PdPt3Ni4Sn8 (I4mm) / r2SCAN (remark: doubtful: the cell and its end members may not have kept one structure) / energy of mixing ΔE_mix (reference states: PdNiSn2 and PtNiSn2, both in space group P4mm): -0.041 meV/atom